compound  symmetry  system  functional  lowest optical phonon at the zone centre (negative if imaginary) [cm⁻¹]
CuNiPdSn  Pmmm  +2.4% [001]/[010] shear strain  r²SCAN  111.4
GdYSb2  R-3m  -  PET-OMat-S (machine-learned potential)  95.98
Al3BInP5  R3m  -  PET-MAD-S 1.6 (machine-learned potential)  52.48
Ga3HfZn3  R-3m  -  HSE  53.55
CrCs4Te4  I-42m  -  MACE-MPA-0+D3(BJ) (machine-learned potential)  28.32
GeSi  P-6m2  -  GGA-PBEsol  60.21
AuPt3  Pm-3m  -  GGA-PBEsol  116.1
Cs2NbS4V  P-6m2  -  GGA-PBEsol  46.49